rVV10 gives an atomically thin sheet of SiP [R-3m] (1 monolayer) a cleavage energy of 0.37 J/m2.
r2SCAN+D3(BJ) gives a sheet of Hf2TiTe6 [C2/m] (1 layer) a cleavage energy of 0.33 J/m2.